{"formula": "LiY6Al3S14(02-21) surface", "sg": "P3, no. 143", "xc": "r2SCAN+rVV10", "γ_surf [J m-2]": 0.9}
{"formula": "NaGaSnO4(001) surface", "sg": "Pnma, no. 62", "xc": "r²SCAN", "γ_surf [J m-2]": 0.6}
{"formula": "Ta2Re4B3(312) surface", "sg": "Ima2, no. 46", "xc": "r2SCAN+rVV10", "γ_surf [J m-2]": 3.3}
{"formula": "Y2BiGaO5(20-21) surface", "sg": "P-6m2, no. 187", "xc": "r²SCAN", "γ_surf [J m-2]": 0.9}